Relaxed structures from a DFT study of a Si vacancy near the interface of nitrided SiO2 on the polar faces of 4H-SiC

They can include metastable forms and reference structures, such as a clean host or a free molecule. Learned potentials proposed many of the starting structures, and made any amorphous part.

A periodic cell (C83H3N13O62Si121, charge +2), relaxed in r2SCAN:
282
Lattice="11.0972 0 0 -0.4268 11.089 0 -0.4669 -0.38 26.8402" pbc="T T T"
C 7.916 0.728 0.561
C 1.964 2.002 0.715
C 10.098 2.968 0.706
C 3.307 7.29 0.7
C 1.216 5.056 0.786
C 6.427 6.593 0.763
N 4.968 1.393 0.916
N 7.093 3.661 0.946
O 0.544 7.826 0.914
N 5.416 9.597 0.869
N 4.199 4.296 0.968
N 9.334 5.93 0.955
N 2.385 10.202 0.964
N 8.589 9.011 1.115
N 10.34 10.804 1.109
Si 9.623 1.175 1.32
Si 6.638 1.956 1.345
Si 5.048 7.881 1.275
Si 7.079 10.106 1.317
Si 1.528 0.267 1.436
Si 3.729 2.594 1.368
Si 0.735 3.34 1.375
Si 8.785 4.205 1.385
Si 5.853 4.819 1.446
Si 2.947 5.517 1.403
Si -0.056 6.326 1.395
Si 2.006 8.501 1.403
Si 4.11 10.771 1.366
Si 8.149 7.158 1.458
C 9.737 9.65 1.704
C 10.095 9.303 3.102
C 9.643 1.199 3.21
C 6.682 1.905 3.232
C 0.718 3.372 3.249
C 4.982 7.806 3.191
C 7.092 10.078 3.213
C 4.114 10.766 3.246
C 1.552 0.413 3.278
C 3.686 2.622 3.253
C 8.822 4.148 3.255
C 5.842 4.867 3.299
C 2.863 5.591 3.272
C -0.112 6.346 3.263
C 7.973 7.098 3.292
C 1.991 8.528 3.265
Si 6.236 0.194 3.895
Si 3.27 0.907 3.906
Si 0.273 1.659 3.888
Si 8.374 2.425 3.887
Si 5.399 3.132 3.903
Si 2.428 3.863 3.903
Si 10.536 4.616 3.893
Si 7.542 5.365 3.921
Si 4.563 6.095 3.904
Si 1.584 6.815 3.921
Si 9.68 7.568 3.884
Si 6.677 8.331 3.878
Si 3.703 9.041 3.887
Si 0.717 9.781 3.878
Si 8.765 10.584 3.882
C 6.255 0.179 5.784
C 3.272 0.905 5.789
C 0.279 1.649 5.769
C 8.391 2.397 5.773
C 5.411 3.13 5.785
C 2.427 3.866 5.784
C 10.533 4.612 5.776
C 7.544 5.36 5.794
C 4.563 6.096 5.787
C 1.576 6.819 5.799
C 9.683 7.583 5.766
C 6.679 8.316 5.772
C 3.7 9.039 5.781
C 0.7 9.766 5.762
C 8.822 10.518 5.757
Si 1.56 0.407 6.4
Si 9.673 1.16 6.4
Si 6.687 1.902 6.424
Si 3.708 2.636 6.417
Si 0.718 3.377 6.407
Si 8.821 4.126 6.408
Si 5.836 4.859 6.426
Si 2.862 5.591 6.422
Si -0.138 6.339 6.41
Si 7.968 7.085 6.417
Si 4.978 7.813 6.429
Si 1.994 8.542 6.427
Si 10.104 9.291 6.42
Si 7.102 10.032 6.416
Si 4.123 10.764 6.428
C 1.567 0.395 8.275
C 9.673 1.137 8.271
C 6.692 1.896 8.307
C 3.718 2.635 8.29
C 0.721 3.37 8.284
C 8.816 4.122 8.276
C 5.835 4.852 8.31
C 2.866 5.591 8.296
C -0.147 6.34 8.283
C 7.971 7.076 8.306
C 4.98 7.806 8.313
C 1.991 8.542 8.319
C 10.103 9.291 8.303
C 7.112 10.026 8.301
C 4.125 10.759 8.315
Si -0.132 -0.075 8.94
Si 7.971 0.662 8.941
Si 4.983 1.399 8.948
Si 2.02 2.11 8.892
Si 10.081 2.872 8.873
Si 7.119 3.625 8.944
Si 1.152 5.126 8.898
Si 9.256 5.836 8.939
Si 8.397 8.801 8.946
Si 4.132 4.357 8.958
Si 6.26 6.575 8.952
Si 3.275 7.307 8.966
Si 0.279 8.051 8.957
Si 5.405 9.524 8.957
Si 2.415 10.266 8.96
C 10.076 2.863 10.72
C -0.123 -0.073 10.843
C 7.976 0.66 10.835
C 4.982 1.393 10.84
C 2.033 2.094 10.751
C 7.128 3.624 10.838
C 1.157 5.134 10.759
C 9.261 5.827 10.84
C 6.264 6.569 10.848
C 8.401 8.803 10.836
C 4.137 4.353 10.865
C 3.269 7.296 10.872
C 0.268 8.044 10.863
C 5.402 9.509 10.854
C 2.411 10.256 10.868
Si 0.723 3.361 11.163
Si 9.697 1.17 11.445
Si 1.578 0.42 11.51
Si 6.689 1.899 11.454
Si 3.694 2.624 11.477
Si 8.856 4.09 11.451
Si 5.854 4.846 11.496
Si 2.84 5.565 11.509
Si -0.13 6.302 11.5
Si 7.978 7.071 11.45
Si 4.975 7.774 11.511
Si 1.974 8.523 11.496
Si 10.104 9.303 11.484
Si 7.107 10.024 11.464
Si 4.128 10.753 11.472
C 0.729 3.351 12.887
C 9.717 1.192 13.343
C 6.676 1.905 13.325
C 7.985 7.075 13.316
C 7.101 10.03 13.35
C 3.681 2.63 13.389
C 8.895 4.072 13.373
C 5.895 4.848 13.415
C 4.959 7.742 13.439
C 1.958 8.512 13.381
C 10.096 9.326 13.395
C 4.127 10.736 13.361
C 1.581 0.435 13.502
C 2.828 5.523 13.459
C -0.133 6.275 13.457
Si 0.351 1.858 13.909
Si 8.399 2.378 13.94
Si 2.206 3.753 13.909
Si -0.377 4.401 13.917
Si 7.65 5.347 13.942
Si 3.676 9.01 13.942
Si 6.246 0.179 13.958
Si 3.324 0.906 14.024
Si 5.415 3.143 14.015
Si 9.66 7.596 13.973
Si 6.69 8.287 13.989
Si 8.795 10.573 13.951
Si 4.557 5.98 14.104
Si 1.567 6.76 14.087
Si 0.698 9.765 14.076
C 0.731 3.31 15.207
H 6.707 8.286 15.47
O 8.382 2.204 15.582
O 7.926 5.461 15.566
O 3.473 8.99 15.568
O 8.553 10.749 15.59
N 6.294 0.417 15.707
O 3.63 0.982 15.652
N 9.472 7.766 15.695
N 5.376 3.108 15.785
O 4.615 5.695 15.761
N 0.698 9.444 15.826
N 1.651 6.836 15.868
Si 7.919 0.762 16.198
Si 5.05 1.467 16.318
H 0.714 3.279 16.296
Si 2.114 8.49 16.294
Si 9.008 6.284 16.441
O 10.401 5.427 16.643
Si 10.452 8.766 16.708
Si 5.053 4.488 16.79
Si 0.623 6.267 17.146
O 0.011 7.667 17.736
O 7.925 0.859 17.783
O 6.194 5.08 17.83
O 2.527 8.535 17.832
O 9.711 9.659 17.841
O 4.902 1.505 17.944
O 3.946 3.933 17.895
O 8.358 6.597 17.868
O 1.171 5.634 18.566
Si 6.981 6.249 18.616
O 6.079 7.587 18.704
O 0.387 0.552 18.802
Si 4.024 2.586 18.808
O 2.55 1.989 19.1
Si 10.043 10.437 19.208
Si 7.66 0.341 19.271
O 6.108 10.254 19.326
Si 2.505 8.857 19.391
O 2.18 10.425 19.59
Si 1.757 0.717 19.655
Si 5.591 8.755 19.706
O 9.073 -0.183 19.815
O 4.007 8.672 19.937
Si 0.815 6.321 20.008
O 7.557 5.821 20.114
O 1.477 7.807 20.109
O 7.393 1.667 20.163
O 4.686 2.809 20.271
O 10.28 6.114 20.346
O -0.384 9.726 20.546
Si 8.931 5.356 20.809
O 9.02 3.744 20.866
O 6.226 8.341 21.136
O 1.302 0.836 21.23
O 1.512 5.535 21.257
Si 7.966 2.586 21.361
Si 5.21 2.558 21.768
Si 0.165 10.578 21.831
O 6.64 3.322 21.954
O 5.51 1.001 22.147
O 7.55 10.375 22.116
O 8.706 1.733 22.526
O 8.713 5.701 22.529
Si 6.574 9.155 22.454
O 10.484 -0.155 22.834
O 1.237 9.801 22.774
O 4.127 3.037 22.858
Si 1.518 5.677 22.852
Si 8.944 0.203 23.018
O 5.283 9.707 23.238
O 0.029 5.996 23.43
O 2.429 6.863 23.432
O 7.406 8.113 23.364
Si 5.245 0.148 23.495
O 1.944 4.285 23.505
Si 7.651 6.583 23.588
O 3.669 0.182 23.738
O 6.348 5.674 23.703
Si 9.765 5.459 23.992
Si 3.253 3.561 24.09
Si 2.021 10.297 24.102
O 8.52 -0.143 24.568
O 6.035 0.724 24.806
O 9.786 4.112 24.806
O 8.776 6.476 24.757
O 4.59 7.272 24.793
Si 2.993 7.496 24.804
O 4.205 4.615 24.884
Si 5.271 5.812 24.912
O 2.615 9.036 24.891
O 1.523 0.04 25.124
O 2.633 2.461 25.098
O -0.085 1.98 25.195
O 8.171 2.203 25.311
Si 7.501 0.723 25.509
Si 1.414 1.551 25.685
Si 9.657 2.726 25.678
O 2.44 6.735 26.132
O 6.207 5.881 26.219
H 0.775 4.713 26.528

A periodic cell (C83H3N13O62Si121, charge +1, net moment 1 μB), relaxed in r2SCAN:
282
Lattice="11.0972 0 0 -0.4268 11.089 0 -0.4669 -0.38 26.8402" pbc="T T T"
C 7.936 0.71 0.575
C 1.977 2.002 0.717
C 10.104 2.967 0.718
C 3.317 7.285 0.709
C 1.225 5.051 0.791
C 6.429 6.586 0.769
N 4.978 1.387 0.92
N 7.103 3.653 0.95
O 0.56 7.812 0.911
N 5.418 9.591 0.88
N 4.208 4.29 0.969
N 9.344 5.919 0.953
N 2.398 10.194 0.961
N 8.55 8.965 1.065
N 10.391 10.845 1.062
Si 9.665 1.139 1.337
Si 5.057 7.881 1.282
Si 7.113 10.066 1.332
Si 1.502 0.248 1.407
Si 6.655 1.942 1.35
Si 3.737 2.586 1.369
Si 0.742 3.335 1.378
Si 8.798 4.204 1.389
Si 5.864 4.815 1.446
Si 2.955 5.512 1.405
Si -0.053 6.323 1.396
Si 8.163 7.181 1.426
Si 2.01 8.5 1.405
Si 4.116 10.759 1.371
C 9.709 9.676 1.701
C 9.644 1.197 3.23
C 6.685 1.904 3.239
C 4.987 7.804 3.199
C 10.058 9.34 3.157
C 7.095 10.079 3.233
C 1.552 0.406 3.269
C 3.689 2.619 3.257
C 0.723 3.369 3.254
C 8.825 4.145 3.261
C 5.847 4.866 3.301
C 2.867 5.589 3.276
C -0.111 6.346 3.265
C 7.983 7.101 3.28
C 1.992 8.529 3.268
C 4.118 10.766 3.253
Si 6.244 0.189 3.896
Si 3.264 0.899 3.898
Si 0.272 1.649 3.883
Si 8.381 2.418 3.887
Si 5.404 3.13 3.9
Si 2.43 3.859 3.901
Si 10.539 4.618 3.889
Si 7.552 5.374 3.913
Si 4.569 6.095 3.902
Si 1.585 6.816 3.916
Si 9.688 7.594 3.874
Si 6.688 8.335 3.873
Si 3.703 9.04 3.884
Si 0.693 9.774 3.869
Si 8.789 10.561 3.888
C 6.253 0.181 5.792
C 3.27 0.905 5.79
C 0.279 1.649 5.774
C 8.391 2.401 5.781
C 5.412 3.131 5.787
C 2.428 3.867 5.787
C 10.535 4.614 5.779
C 7.546 5.364 5.794
C 4.564 6.097 5.79
C 1.577 6.819 5.8
C 9.683 7.587 5.77
C 6.681 8.318 5.777
C 3.7 9.04 5.785
C 0.698 9.767 5.766
C 8.811 10.529 5.781
Si 1.559 0.406 6.396
Si 9.669 1.159 6.402
Si 6.688 1.903 6.422
Si 3.708 2.635 6.411
Si 0.717 3.376 6.403
Si 8.821 4.128 6.404
Si 5.839 4.861 6.42
Si 2.862 5.593 6.417
Si -0.14 6.343 6.404
Si 7.971 7.089 6.412
Si 4.981 7.816 6.425
Si 1.991 8.545 6.421
Si 10.097 9.299 6.418
Si 7.105 10.038 6.419
Si 4.123 10.766 6.424
C 1.567 0.397 8.278
C 9.674 1.143 8.281
C 6.692 1.898 8.312
C 3.718 2.636 8.291
C 0.721 3.373 8.287
C 8.817 4.125 8.279
C 5.837 4.854 8.312
C 2.866 5.593 8.297
C -0.146 6.342 8.285
C 7.971 7.078 8.309
C 4.98 7.808 8.317
C 1.991 8.544 8.322
C 10.103 9.293 8.31
C 7.109 10.028 8.311
C 4.124 10.76 8.319
Si -0.132 -0.072 8.938
Si 7.971 0.663 8.941
Si 4.983 1.4 8.945
Si 2.02 2.112 8.889
Si 10.081 2.875 8.874
Si 7.12 3.627 8.941
Si 1.152 5.128 8.895
Si 9.257 5.839 8.936
Si 6.261 6.578 8.949
Si 8.397 8.804 8.945
Si 4.133 4.358 8.953
Si 3.275 7.31 8.962
Si 0.278 8.054 8.954
Si 5.404 9.526 8.956
Si 2.414 10.268 8.957
C 10.077 2.867 10.725
C -0.122 -0.07 10.847
C 7.976 0.662 10.84
C 4.982 1.395 10.843
C 2.034 2.096 10.754
C 7.129 3.627 10.841
C 1.158 5.136 10.762
C 9.262 5.83 10.842
C 8.401 8.805 10.841
C 4.138 4.355 10.867
C 6.264 6.571 10.85
C 3.269 7.298 10.874
C 0.269 8.046 10.866
C 5.401 9.51 10.859
C 2.411 10.258 10.871
Si 0.724 3.363 11.163
Si 9.698 1.173 11.445
Si 8.857 4.093 11.45
Si 7.979 7.073 11.449
Si 1.578 0.422 11.508
Si 6.689 1.901 11.453
Si 3.694 2.626 11.475
Si 5.854 4.848 11.494
Si 2.841 5.567 11.506
Si -0.13 6.304 11.497
Si 4.976 7.776 11.509
Si 1.974 8.524 11.495
Si 10.105 9.305 11.483
Si 7.108 10.026 11.463
Si 4.128 10.754 11.471
C 0.731 3.353 12.888
C 9.718 1.194 13.346
C 6.676 1.907 13.327
C 7.986 7.077 13.319
C 3.682 2.632 13.392
C 8.895 4.075 13.376
C 5.895 4.85 13.418
C 4.96 7.744 13.442
C 1.96 8.513 13.384
C 10.098 9.328 13.399
C 7.102 10.032 13.352
C 4.127 10.738 13.364
C 1.582 0.438 13.506
C 2.829 5.525 13.461
C -0.133 6.277 13.459
Si 0.352 1.86 13.91
Si 8.4 2.381 13.941
Si 2.207 3.755 13.91
Si -0.377 4.404 13.916
Si 7.651 5.349 13.943
Si 3.677 9.011 13.943
Si 6.247 0.181 13.957
Si 3.324 0.909 14.024
Si 5.416 3.145 14.014
Si 9.662 7.598 13.972
Si 6.691 8.289 13.989
Si 8.797 10.575 13.952
Si 4.558 5.982 14.104
Si 1.567 6.76 14.086
Si 0.7 9.767 14.077
C 0.731 3.313 15.209
H 6.708 8.287 15.471
O 8.382 2.206 15.584
O 7.925 5.464 15.57
O 3.476 8.988 15.571
O 8.554 10.75 15.592
N 6.295 0.417 15.708
O 3.63 0.985 15.655
N 9.475 7.769 15.697
N 5.378 3.109 15.787
O 4.616 5.696 15.765
N 0.704 9.444 15.83
N 1.649 6.834 15.87
Si 7.92 0.763 16.197
Si 5.052 1.468 16.317
H 0.714 3.282 16.298
Si 2.117 8.486 16.294
Si 9.006 6.289 16.443
O 10.396 5.429 16.653
Si 10.456 8.767 16.708
Si 5.056 4.489 16.791
Si 0.622 6.268 17.149
O 0.012 7.669 17.739
O 7.924 0.859 17.782
O 6.196 5.082 17.833
O 2.536 8.518 17.833
O 9.719 9.664 17.841
O 4.905 1.505 17.943
O 3.952 3.933 17.9
O 8.351 6.61 17.868
O 1.169 5.636 18.569
Si 6.98 6.253 18.62
O 6.068 7.585 18.71
O 0.377 0.566 18.804
Si 4.027 2.583 18.809
O 2.549 1.99 19.088
Si 10.043 10.442 19.209
Si 7.657 0.341 19.27
O 6.103 10.256 19.32
Si 2.501 8.857 19.388
Si 1.754 0.722 19.648
O 2.17 10.427 19.563
Si 5.587 8.759 19.712
O 9.068 -0.19 19.81
O 4.002 8.682 19.943
Si 0.811 6.322 20.012
O 7.558 5.824 20.115
O 1.473 7.811 20.108
O 7.394 1.667 20.159
O 4.685 2.795 20.273
O 10.276 6.115 20.345
O -0.379 9.737 20.545
Si 8.929 5.356 20.819
O 9.018 3.743 20.859
O 6.227 8.346 21.136
O 1.313 0.841 21.224
O 1.51 5.539 21.258
Si 7.965 2.585 21.361
Si 5.213 2.552 21.774
Si 0.171 10.588 21.835
O 6.639 3.326 21.945
O 7.564 10.369 22.111
O 5.528 1.001 22.158
O 8.704 1.73 22.521
O 8.711 5.693 22.529
Si 6.586 9.154 22.458
O 10.488 -0.142 22.828
O 1.246 9.81 22.768
O 4.125 3.033 22.853
Si 1.515 5.674 22.856
Si 8.945 0.203 23.026
O 5.297 9.707 23.239
O 0.022 5.984 23.426
O 2.416 6.865 23.434
O 7.419 8.105 23.354
Si 5.261 0.147 23.51
O 1.945 4.278 23.493
Si 7.653 6.575 23.595
O 3.682 0.181 23.73
O 6.351 5.668 23.698
Si 9.766 5.445 24.006
Si 3.252 3.556 24.09
Si 2.031 10.302 24.103
O 8.519 -0.159 24.565
O 6.05 0.716 24.817
O 9.783 4.096 24.806
O 8.779 6.468 24.76
O 4.593 7.27 24.757
Si 2.997 7.495 24.805
O 4.203 4.616 24.87
Si 5.27 5.812 24.909
O 2.624 9.036 24.88
O 1.531 0.046 25.113
O 2.636 2.455 25.09
O -0.077 1.981 25.195
O 8.187 2.181 25.311
Si 7.517 0.704 25.538
Si 1.417 1.55 25.697
Si 9.664 2.714 25.701
O 2.459 6.733 26.132
O 6.198 5.884 26.213
H 0.782 4.707 26.534

A periodic cell (C83H3N13O62Si121, charge -1, net moment 1 μB), relaxed in r2SCAN:
282
Lattice="11.0972 0 0 -0.4268 11.089 0 -0.4669 -0.38 26.8402" pbc="T T T"
C 7.96 0.692 0.584
C 1.999 1.984 0.728
C 3.349 7.261 0.739
C 10.128 2.911 0.803
C 1.31 4.989 0.809
C 6.414 6.566 0.764
N 5.006 1.365 0.937
N 5.439 9.569 0.896
N 7.12 3.619 0.975
N 4.243 4.26 0.981
N 9.296 5.845 0.995
N 2.44 10.195 0.982
Si 0.035 6.407 1.108
N 8.57 8.927 1.069
N 10.419 10.821 1.07
Si 5.061 7.859 1.299
Si 7.138 10.036 1.324
Si 1.539 0.219 1.4
Si 9.694 1.112 1.358
Si 6.677 1.918 1.36
Si 3.76 2.564 1.366
Si 0.773 3.313 1.411
Si 8.814 4.182 1.418
Si 5.887 4.793 1.442
Si 2.995 5.487 1.421
Si 8.165 7.122 1.413
Si 1.943 8.438 1.418
Si 4.128 10.733 1.378
C 9.768 9.61 1.681
C -0.085 6.352 3.187
C 5.01 7.788 3.22
C 10.081 9.317 3.162
C 7.121 10.057 3.239
C 1.572 0.386 3.277
C 9.665 1.163 3.253
C 6.709 1.881 3.255
C 3.71 2.598 3.266
C 0.748 3.35 3.282
C 8.842 4.117 3.291
C 5.868 4.848 3.311
C 2.895 5.571 3.295
C 7.994 7.08 3.284
C 2.032 8.519 3.313
C 4.145 10.746 3.271
Si 10.566 4.632 3.847
Si 9.721 7.562 3.839
Si 6.269 0.167 3.896
Si 3.284 0.877 3.897
Si 0.293 1.628 3.887
Si 8.406 2.394 3.896
Si 5.425 3.111 3.898
Si 2.454 3.844 3.904
Si 7.573 5.355 3.912
Si 4.59 6.079 3.906
Si 1.591 6.804 3.89
Si 6.711 8.313 3.871
Si 3.724 9.02 3.891
Si 0.719 9.748 3.869
Si 8.815 10.531 3.892
C 6.273 0.164 5.801
C 3.289 0.888 5.798
C 0.297 1.631 5.784
C 8.41 2.381 5.794
C 5.431 3.114 5.794
C 2.449 3.85 5.795
C 10.555 4.606 5.766
C 7.562 5.348 5.801
C 4.583 6.082 5.801
C 1.592 6.801 5.797
C 9.703 7.568 5.759
C 6.701 8.303 5.784
C 3.725 9.025 5.802
C 0.714 9.753 5.775
C 8.829 10.508 5.79
Si 1.575 0.389 6.393
Si 9.687 1.139 6.401
Si 6.707 1.886 6.419
Si 3.726 2.618 6.408
Si 0.732 3.365 6.389
Si 8.844 4.115 6.39
Si 5.857 4.845 6.416
Si 2.877 5.58 6.408
Si -0.123 6.329 6.389
Si 7.992 7.074 6.401
Si 5.001 7.801 6.424
Si 2.009 8.527 6.409
Si 10.114 9.277 6.409
Si 7.124 10.02 6.417
Si 4.142 10.749 6.423
C 1.581 0.383 8.282
C 9.688 1.127 8.284
C 6.705 1.883 8.315
C 3.732 2.622 8.294
C 0.733 3.359 8.284
C 8.832 4.112 8.276
C 5.851 4.84 8.313
C 2.879 5.58 8.296
C -0.134 6.33 8.281
C 7.987 7.065 8.308
C 4.995 7.794 8.321
C 2.005 8.529 8.321
C 10.117 9.277 8.311
C 7.123 10.013 8.315
C 4.138 10.747 8.325
Si -0.119 -0.087 8.933
Si 7.985 0.649 8.938
Si 4.996 1.386 8.943
Si 2.031 2.099 8.882
Si 10.094 2.861 8.866
Si 7.135 3.614 8.932
Si 4.145 4.346 8.945
Si 1.162 5.115 8.883
Si 9.27 5.825 8.927
Si 6.276 6.564 8.942
Si 0.291 8.039 8.947
Si 8.411 8.79 8.94
Si 3.287 7.297 8.954
Si 5.418 9.512 8.953
Si 2.427 10.253 8.953
C 10.084 2.854 10.721
C -0.113 -0.081 10.845
C 7.985 0.65 10.84
C 4.99 1.383 10.843
C 2.041 2.086 10.75
C 7.138 3.614 10.835
C 1.163 5.123 10.752
C 9.27 5.818 10.837
C 6.275 6.56 10.845
C 8.412 8.795 10.84
C 4.145 4.344 10.861
C 3.277 7.287 10.868
C 0.278 8.034 10.864
C 5.411 9.5 10.858
C 2.42 10.245 10.871
Si 0.73 3.352 11.155
Si 9.706 1.161 11.44
Si 6.698 1.889 11.446
Si 8.864 4.081 11.44
Si 7.989 7.063 11.441
Si 1.586 0.411 11.502
Si 3.701 2.616 11.464
Si 5.863 4.837 11.482
Si 2.842 5.557 11.49
Si -0.122 6.293 11.488
Si 4.984 7.766 11.498
Si 1.982 8.511 11.491
Si 10.116 9.296 11.478
Si 7.117 10.014 11.46
Si 4.136 10.742 11.467
C 0.731 3.342 12.882
C 9.722 1.185 13.345
C 6.681 1.896 13.32
C 7.995 7.07 13.309
C 3.683 2.623 13.379
C 8.898 4.063 13.366
C 5.899 4.843 13.404
C 2.82 5.517 13.434
C -0.131 6.266 13.45
C 4.964 7.734 13.428
C 1.964 8.499 13.382
C 10.108 9.325 13.394
C 7.107 10.021 13.351
C 4.132 10.725 13.362
C 1.587 0.43 13.501
Si 0.355 1.853 13.906
Si 8.402 2.371 13.937
Si 2.209 3.75 13.896
Si -0.378 4.397 13.907
Si 7.658 5.343 13.931
Si 3.68 8.996 13.94
Si 6.251 0.171 13.953
Si 3.328 0.899 14.014
Si 5.417 3.136 13.997
Si 9.673 7.595 13.961
Si 6.696 8.276 13.98
Si 8.801 10.567 13.953
Si 4.545 5.972 14.065
Si 1.563 6.746 14.09
Si 0.713 9.758 14.078
C 0.732 3.314 15.204
O 7.95 5.462 15.547
H 6.711 8.268 15.462
O 3.627 0.973 15.644
O 8.381 2.2 15.581
O 3.483 8.955 15.567
O 8.55 10.75 15.592
N 6.293 0.415 15.701
O 4.533 5.677 15.709
N 9.502 7.785 15.676
N 5.362 3.103 15.761
N 0.73 9.442 15.83
N 1.629 6.81 15.874
Si 7.915 0.76 16.206
Si 5.047 1.465 16.305
H 0.715 3.289 16.293
Si 2.127 8.453 16.305
Si 8.987 6.329 16.437
Si 4.995 4.489 16.74
O 10.358 5.454 16.708
Si -0.628 8.784 16.706
Si 0.609 6.267 17.19
O 6.126 5.154 17.701
O 0.022 7.694 17.736
O 7.903 0.86 17.787
O 8.223 6.776 17.76
O 2.576 8.445 17.836
O 9.741 9.693 17.831
O 4.896 1.512 17.924
O 3.91 3.924 17.853
Si 6.877 6.324 18.519
O 1.156 5.656 18.612
O 5.948 7.644 18.683
O 0.292 0.63 18.831
Si 3.994 2.582 18.78
O 2.514 1.978 19.011
Si 10.005 10.462 19.224
Si 7.612 0.369 19.292
O 6.032 10.308 19.332
Si 2.461 8.843 19.383
O 2.084 10.414 19.43
Si 1.715 0.727 19.608
Si 5.535 8.802 19.741
O 9.004 -0.238 19.802
O 7.438 5.742 19.908
Si 0.678 6.352 20.044
O 3.947 8.745 19.999
O 10.136 6.176 20.125
O 1.425 7.817 20.105
O 7.395 1.715 20.153
O 4.631 2.799 20.241
O -0.391 9.78 20.554
Si 8.794 5.478 20.756
O 8.928 3.851 20.899
O 6.231 8.382 21.129
O 1.367 0.844 21.2
Si 7.912 2.669 21.374
O 1.191 5.626 21.399
Si 5.127 2.593 21.768
Si 0.176 10.631 21.843
O 6.548 3.361 21.929
O 7.562 10.362 22.15
O 5.453 1.05 22.161
O 8.514 6.129 22.192
O 8.626 1.767 22.518
Si 6.568 9.145 22.5
O 10.483 -0.033 22.789
O 3.98 3.08 22.778
O 1.236 9.852 22.787
Si 8.926 0.251 23.023
Si 1.253 5.729 23.016
O 5.247 9.754 23.192
Si 5.246 0.183 23.517
O 1.821 4.322 23.54
Si 7.675 6.554 23.488
O 2.268 6.89 23.489
O 7.27 8.107 23.471
O 6.35 5.637 23.657
O -0.163 6.022 23.715
O 3.675 0.21 23.795
Si 3.162 3.611 24.062
Si 2.026 10.314 24.138
O 8.557 -0.11 24.573
O 4.56 7.262 24.645
O 6.087 0.744 24.8
O 4.171 4.629 24.813
Si 5.269 5.817 24.841
O 8.595 6.455 24.78
Si 2.972 7.49 24.809
O 2.616 9.043 24.901
O 1.506 0.058 25.128
O 2.603 2.479 25.073
Si 10.037 5.833 25.063
O -0.099 1.997 25.221
O 9.846 4.249 25.276
O 8.215 2.223 25.36
Si 7.548 0.741 25.544
Si 1.399 1.57 25.703
Si 9.684 2.756 25.814
O 6.114 5.871 26.206
O 2.53 6.72 26.161
O -0.448 6.582 26.338
H 0.954 4.557 26.561
